## KMg2V4Si8O24 [P2/m, No. 10], neutral vacant oxygen site (Va_{O}), O-rich
r2SCAN meta-GGA results
formation energy: 5.5 eV